DFT results

* SrY4Se5 (R-3m), Lu substituting for Y (site 2 of 2), 25% Lu: r2SCAN+rVV10 electronic density of states near the Fermi level (within about 0.4 eV) 0.392 states/eV per atom
* Ta10Ga6C (P-31m), point defect O_i^{0}, 34-site supercell: MGGAC electronic density of states near the Fermi level (within about 0.4 eV) 0.308 states/eV per atom
* TaIr7 (Fm-3m): optB88-vdW electronic density of states near the Fermi level (within about 0.4 eV) 0.741 states/eV per atom
* ruthenium monosulfide, two-dimensional crystal: GGA-PBEsol electronic density of states near the Fermi level (within about 0.4 eV) 0.316 states/eV per atom
* Ru3Rh (P-6m2), point defect Ag_Ru (site 3 of 5), 2.78% Ag substitution: HSE electronic density of states near the Fermi level (within about 0.4 eV) 0.709 states/eV per atom
* ReMoB4 (Cm): r²SCAN electronic density of states near the Fermi level (within about 0.4 eV) 0.233 states/eV per atom
* Ti3Ag3S8 (R-3m), point defect Ti_Ag^{0} (4-fold site), 28-site supercell: BLYP electronic density of states near the Fermi level (within about 0.4 eV) 0.479 states/eV per atom
* AgSnF6 (P-1): r2SCAN+D3(BJ) electronic density of states near the Fermi level (within about 0.4 eV) 0.403 states/eV per atom